Simulation summary

With r²SCAN, we obtain for H segregated at the Σ5 (310)[001] symmetric tilt grain boundary in fcc Cu (most stable interstitial site, one solute atom per 0.81 nm²) (remark: this method missed its lab check) an E_seg vs. interstitial solute in bulk Cu (E_seg < 0: segregation favored) of -0.23 eV.
Calculations on C at the metal/ceramic-type coincidence boundary joining Cu(111) to the Si-terminated (111) face of 3C-SiC (most stable interstitial site, one solute atom per 0.72 nm², matched at 13:9 surface cells, rotated by 13.9°, SiC strained by -1.4% and -1.4%) with r²SCAN (remark: not checked against measurements; an idealized interface, with no sites tried inside the SiC) yield an E_seg vs. interstitial solute in bulk Cu (E_seg < 0: segregation favored) of -0.34 eV.